Calculated properties

Calculations on Ge2H6 adsorbed on amorphous HfO₂ with 6.7×10¹⁴ OH/cm² (supercell area 1.19 nm², p_gas = 10 Pa) with transition-state theory on rev-vdW-DF2//r2SCAN+rVV10 (remark: not checked against measurements; one patch of a glass that a learned potential made) yield a log10 θ_eq of the intact molecule at 250 °C, neglecting reactions of -7.4.